First-principles data

Compound, Symmetry, System, Method, Remark, Result
CdAl4P4Se, #8, (20-1) surface plane, r²SCAN+rVV10, may be polar, surface energy γ 1.17 J m-2
monoclinic Nb6C5, -, -, r2SCAN, -, mass density 7.62 g/cc; E_compound − E_competing phases -66 meV per atom; atomisation energy per atom 7.66 eV/atom; DOS at the Fermi level 0.36 per eV per atom
RbAgZrS3, #11, -, r2SCAN, -, incompressibility 35 GPa
Li4Sc2O5, #160, -, r2SCAN, -, incompressibility 106 GPa